First-principles data

[DFT-HSE06] an N dangling bond (backed by two Ga and one Al) near the interface of Si3N4 on the polar faces of Al0.25Ga0.75N, 0.9 Å into the Al0.25Ga0.75N from interface 2, the N face, (000-1), of Al0.25Ga0.75N against Si3N4, total charge +1, reaction: N-H + H on an anion → bare N + H2 (remark: one path at one site in one model; not checked against measurements): initial-state energy relative to an isolated neutral dangling bond, gas-phase H₂ and a hole at the valence-band maximum of Al₀.₂₅Ga₀.₇₅N = -6.18 eV